Calculations on AgAlO8S2 (space group C2/m, no. 12) with r2SCAN yield a distance to the next valence band of 0.30 eV.